With r²SCAN+rVV10, we obtain for WCl5 adsorbed on hydroxylated β-Ga2O3(010), with 5.8 terminal OH and 5.8 bridging OH per nm² (coverage 0.73 per nm², intact) (remark: a bond of the surface opens) a shortest bond from adsorbate Cl to surface Ga of 2.46 Å, a shortest bond from adsorbate W to surface O of 1.76 Å, a shortest hydrogen bond (O-H···Cl, from the surface's H to the acceptor) of 2.06 Å and a largest change in W-Cl bond length on adsorption of 0.300 Å.
Calculations on the reaction CCCHCHO* → CCCHCO* + H* on Ir(100) with optB88-vdW//rev-vdW-DF2 (remark: the same calculation in rev-vdW-DF2 missed its lab check) yield an activation barrier from the adsorbed reactant of 0.59 eV.
Calculations on La on Hf's site next to Y on Hf's site in HfO2 (Pca21) (in its lowest form at each charge) with DD-r²SCAN (remark: the pair may not be bound; not checked against measurements) yield a relaxation volume (charge -2, Fermi level at the valence band top) of 22.6 Å³, a relaxation volume (charge -2, Fermi level at the conduction band bottom) of 18.9 Å³, a slope of the formation energy with tensile biaxial strain in the (001) plane (charge -2, Fermi level at the valence band top) of -437 meV/% and a slope of the formation energy with tensile strain under uniaxial stress along [100] (charge -2, Fermi level at the valence band top) of -83 meV/%.
Calculations on Cu on Ga's site next to a vacancy of As in zinc-blende GaAs (F-43m) (charge -1, atom: Ga with 3 As at 2.51 to 2.62 Å and 1 Ga at 2.95 Å, 2.0 Å from the defect) with HSE06 ΔSCF on r²SCAN geometries (remark: such values missed their lab check, which had only other elements; one k-point can split like atoms by about 0.3 eV) yield a core-level Ga 2p binding-energy shift (relative to the perfect crystal) of -0.32 eV.
With r²SCAN-D4//ωB97X-D3(BJ), we obtain for the gas-phase dissociation NbCl4(NEtMe) → NbCl4 + NEtMe (remark: not checked against measurements) a bond dissociation energy at 0 K of 2.47 eV.
Calculations on a W_In center in indium gallium zinc oxide (P2/m) (Ga and Zn ordered in rows, charge +1, spin 1, on the In site with 6 O at a mean 2.19 Å, about C2h symmetry, nucleus: O with 1 Ga at 1.99 Å, 1 W at 2.12 Å and 2 In at 2.24 Å, 2.12 Å from the atom with the most spin, mean of 2 alike) with r²SCAN on HSE06 geometries (remark: sensitive to the k-mesh; in a test radical the isotropic part was over 25% off the all-electron value) yield an isotropic ¹⁷O hyperfine coupling a of -4.98 MHz and an axial ¹⁷O hyperfine coupling b (A∥ = a + 2b) of 1.27 MHz.
Calculations on the MoSe₂/Ga₂Se₃ heterobilayer with polar α-In₂Se₃-type Ga₂Se₃ (cells: 2×2 on √3×√3, twist: 30°, polar layer: strained to match, dipole toward MoSe₂, fourfold side at the interface) with rev-vdW-DF2 (remark: not checked against measurements; sensitive to the choice of valence shells) yield an interlayer binding energy of 15.49 meV/Å² and an interlayer spacing between the facing atomic planes of 3.470 Å.
Calculations on the reactant complex of the gas-phase insertion NbH3Cp2 + SiF2 → NbH2(SiHF2)Cp2 (singlet) with ωB97X-D3(BJ) yield an entropy at 298 K and 1 bar relative to the separated reactants of -158.7 J/(mol K) and a total Hirshfeld charge on the first reactant's atoms of 0.26 e.
With r²SCAN on r²SCAN+rVV10 geometries, we obtain for a surface In atom (bonded to 3 P, and to O of the adsorbate; 2.5 Å below the adsorbate-free surface's top heavy atom) beside intact adsorbed O2 on bare InP(110) (coverage 0.68 per nm²) (remark: a bond of the surface opens) a Bader charge of In (ground state) of 1.10 e and a Bader charge of In (with the core hole, counting its charge) of 1.29 e.
Calculations on an excess nitrogen atom in a-Ti₃₅Si₂₂N₄₃ (in one cell, at the most stable site, with nearby atoms Si 1.75, Si 1.76, Si 1.77, Ti 2.26 Å away, without zero-point energy) with PBEsol on rescaled r²SCAN geometries (remark: not checked against measurements; a most stable site has a host atom moved to another place, and a lower one may have been missed; a learned potential made the glass) yield a solution energy at the most stable site (per atom, from N2 gas) of -2.00 eV.
With RPBE//rev-vdW-DF2, we obtain for H2O adsorbed on Ru(0001) precovered with 0.6 cymene per nm² (1.59 nm² cell, cymene: p-cymene) (remark: the same calculation in rev-vdW-DF2 missed its lab check on clean surfaces) an adsorption energy (negative if bound) of -0.11 eV.
Calculations on AlH(CH3)2 adsorbed on Al/Sc-terminated Al3Sc(111) precovered with 3.0 (Cp) per nm² (2.03 nm² cell) with RPBE//rev-vdW-DF2 (remark: the same calculation in rev-vdW-DF2 missed its lab check on clean surfaces; the surface itself rearranges; an adsorbed state may be short-lived; may include a further rebuilding of the surface; the clean surface's cell may differ in width) yield a change in adsorption energy from the clean surface (positive if weaker) of 0.59 eV.
With DD-PBE0 on HSE06 geometries, we obtain for La_Hf–Va_O in hafnium zirconate (Pc) (polar orthorhombic phase, Hf and Zr in alternate (001) planes, charge -2, spin 1/2, on the O site with 2 Hf and 1 Zr at a mean 2.11 Å, about C1 symmetry, nucleus: Hf with 6 O at 2.06 to 2.27 Å, 3.36 Å from the atom with the most spin) a net spin on the atom (in its Voronoi cell) of 0.096 electrons.
Calculations on the band of the symmetric C-H stretch of CH3 bonded to O (2 modes per cell) at the reacting site after the step N-H* + Si(nPr)(OMe)3 → N-Si(nPr)(OMe)2* + MeOH on β-Si₃N₄(0001) surface terminated with 6.0 NH₂ and 6.0 NH per nm² (1.5 nm² supercell) with r²SCAN+rVV10 (remark: such values missed their lab check in r2SCAN+rVV10; the product may have lower forms) yield a harmonic wavenumber (intensity-weighted mean) of 2979 cm-1, an anharmonic wavenumber (Morse estimate) of 2846 cm-1 and a harmonic wavenumber with D in place of H of 2133 cm-1.
With RPBE, we obtain for diffusion of Al along the Cu(111)–W(110) coincidence boundary (10:8 surface unit cells, twist angle 5.3°, in-plane strain in W of -0.3% and -2.3%) (remark: the same calculation in r2SCAN missed its lab check; an idealized interface) a segregation energy from its most stable site in bulk Cu (negative if bound) of -0.23 eV.
With PBEsol on r²SCAN geometries, we obtain for an added Ni atom in a-GeSe (E_F at midgap) (remark: not checked against measurements; a learned potential made the glass) a most stable charge state of 0.00 e.
Calculations on MoOCl₃ adsorbed on the Mo(110) surface precovered with 7.1 × 10^14 CH₃/cm² (1.12 nm² surface supercell) with rev-vdW-DF2 (remark: the layer rearranges into a higher form than its reference, and a lower one may exist) yield a net Bader charge on the adsorbate of -1.58 e, a work function change on adsorption of 1.00 eV and a highest harmonic wavenumber of the adsorbate of 496 cm-1.
Calculations on a C atom (in C9H24HfN3; bonded to 3 H and N; one of 3 alike) of the adsorbed product of the step Hf(NEtMe)4 → Hf(NEtMe)3* + NEtMe* on bare (100)-oriented silicon surface with asymmetric dimers in a primitive (2×2) pattern (adsorbed at an areal density of 0.85/nm²) with PBEsol ΔSCF on r²SCAN+rVV10 geometries (remark: not checked against measurements; the product may have lower forms) yield a core-level C 1s binding-energy shift (relative to C bonded to 3 H and N in gaseous Hf(NEtMe)4, a mean over 4 such atoms) of 0.08 eV.
With DFT (PBEsol), we obtain for the band of the Si-O stretch of OH bonded to Si (mixed with the motion of the slab's own bonds; the higher in wavenumber of 2 such; one mode per cell) at the reacting site before the step Al-O-H* + HfCl4 → Al-O-HfCl3* + HCl (earlier: AlMe3 monomer binds at O-H and loses Me as CH4, then H2O replaces the grafted group's Me with OH, releasing CH4 (twice)) on (101) surface of α-cristobalite SiO₂ with 4.9 Q³ silanols/nm² (1.6 nm² supercell) (remark: not checked against measurements) an infrared intensity (per cell, field normal to the surface) of 19 km/mol.
Calculations on an added O atom (bonded to 5 W at 1.93 to 2.31 Å; 2.5 Å into the electrode from the electrode's outer plane) at interstitial O (2.5 Å into the electrode from the electrode's outer plane) in a stack of monoclinic HfO2(010) between W(110) electrodes with r²SCAN ΔSCF (remark: atoms' shifts narrowly missed their lab check; one small model of the interface; the shift's zero is unsure by a few tenths of an eV; includes this model's interface dipole) yield a core-level O 1s binding-energy shift (relative to the mean line 3 to 5.5 Å from the metal in the monoclinic HfO2(010) without the defect) of 1.28 eV.
With RPBE//r²SCAN+rVV10, we obtain for the ligand transfer F* + TiCl4 → Cl* + TiFCl3, which hands Cl to a top Al atom (originally bonded to 3 O and 3 F; already with 2 Cl in place of as many F) on fluorinated α-Al2O3(0001), with 15.3 F per nm² (1.37 nm² cell) (remark: not checked against measurements; a surface atom is also pulled from its site; the product has a lower form) a reaction energy (from the separated reactants to the separated products) of 0.22 eV and a desorption energy of the gaseous product of 0.17 eV.
With hybrid DFT (HSE06), we obtain for a Ge vacancy near the interface of SiO2 on relaxed Si0.25Ge0.75(001) (9.0 Å into the Si0.25Ge0.75 from interface 2, at a site bonded to 3 Ge + 1 Si) (remark: one site in one model; this method missed its lab check) an isotropic Si-29 hyperfine coupling of the atom with the most spin (charge state -3) of -423.2 MHz.
Calculations on a Bi_In center in Al₃InP₄ (P4̄3m) (ordered alloy, at the chemical-potential limit that minimizes the defect formation energy, μ_Bi = 0 eV and μ_In = -0.76 eV referenced to the elements) with r²SCAN with HSE06 band edges (remark: not checked against measurements) yield a formation energy with Fermi level at valence band top (charge +2) of -0.24 eV, a formation energy with Fermi level at valence band top (charge +1) of 0.41 eV, a formation energy with Fermi level at valence band top (charge 0) of 1.68 eV, a formation energy with Fermi level at valence band top (charge -1) of 4.30 eV, a formation energy with Fermi level at valence band top (charge -2) of 6.97 eV and a formation energy with Fermi level in mid gap of 1.61 eV.
Calculations on the reaction YCl3* → YCl3(g) at the added Y atom (originally bonded to 6 F) on YF₃(010) plus one YF₃ unit (surface unit cell of 1.66 nm²) with ωB97M-V//r²SCAN+rVV10 (remark: not checked against measurements; a state may be metastable) yield a desorption energy of the etch product of 2.99 eV.